rev-vdW-DF2//PBE0-D3(BJ) run on gas-phase reaction Al(CH3)2Cl → Al(CH2)Cl + CH4 (remark: not checked against measurements) finished: enthalpy of reaction at 298 K = 267.7 kJ/mol
r2SCAN-D4//PBE0-D3(BJ) run on gas-phase reaction OCHNCO → HCO + NCO (remark: not checked against measurements) finished: enthalpy of reaction at 298 K = 384.0 kJ/mol
ωB97M-V//PBE0-D3(BJ) run on gas-phase reaction SiMe3(NC4H8) + NH3 → SiMe2(NH2)(NC4H8) + CH4, NC4H8: pyrrolidino finished: enthalpy of reaction at 298 K = -64.3 kJ/mol, ΔrG (298 K, 1 bar) = -63 kJ/mol, ΔrG (500 K, 1 bar) = -62 kJ/mol, ΔrG (700 K, 1 bar) = -61 kJ/mol
PBE0-D3(BJ)//ωB97X-D3(BJ) run on vapor-phase conversion of ZrF4 and AlH3 into ZrHF3 and AlH2F by exchange of ligands (remark: not checked against measurements) finished: ΔH_rxn at 298 K = 34.9 kJ/mol